Calculated properties

formula	space group	case	functional	remark	result
B4Mn2W	Immm	(010) slab, 6.2 Å thick film	DFT (PBE)	-	magnetic moment 0.6 μB per atom
CdS2Zn	P3m1	(11-20) slab, 7.9 Å thick film	PBE+D3	-	conduction band minimum below the vacuum level 4.0 eV
GaAl6	C2/m	neutral Ga-on-Al antisite (next to 10 Al and 2 Ga), 35-atom cell, Al-rich	DFT (PBE)	doubtful: it includes the strain energy of another functional's geometry	E_f 0.0 eV
WMoS4	-	sheet	DFT (PBE)	-	conduction band minimum below the vacuum level 4.1 eV
Y2O2Te (yttrium oxytelluride)	I4/mmm	(100) slab, 7.8 Å thick film	HSE06 hybrid DFT	-	calculated VBM–CBM gap 1.4 eV
HfS2 (hafnium disulfide)	-	V_S⁰ in a sheet, 36-atom supercell	DFT (PBE)	-	thickness between the outermost atoms 3.116 Å; average displacement of first-nearest-neighbor atoms away from the defect site 0.394 Å; maximum host-atom displacement Δr_max 0.394 Å
AlBGaP3	Pm	-	SevenNet-0+D3(BJ) (machine-learned potential)	-	B0 98 GPa
HfPt2S6	P-31m	-	PBE+D3(BJ)	-	calculated minimum direct energy gap 1.048 eV